An O atom (bonded to 2 Ga and 1 Zn at 1.85 to 2.02 Å) in amorphous InGaZnO4 of low density (5.53 g/cm³) (defect-free, quenched sample 2) was studied in r²SCAN with semicore states (remark: such values missed their lab check; a learned potential made the glass; the sign means little, as η is near 1), where its ¹⁷O quadrupolar coupling constant C_Q equals 5.49 MHz.